[DD-PBE0] interstitial O in non-crystalline In-Ga oxide of metal ratio In:Ga = 2:1, site with a peroxide configuration at q = 0, O–Ga = 2.07 Å and O–In = 2.31, 2.55 Å on one O, O–In = 2.14, 2.19 Å on the other (remark: a learned potential made the glass; not checked against measurements, and a related check on crystals missed; a single hole may be bound too weakly; one site in one model): (0/−1) thermodynamic transition level below the conduction band edge = 0.44 eV, (−1/−2) thermodynamic transition level below the conduction band edge = 1.60 eV, (0/−1) thermodynamic transition level above the valence band edge = 2.78 eV, (−1/−2) thermodynamic transition level above the valence band edge = 1.62 eV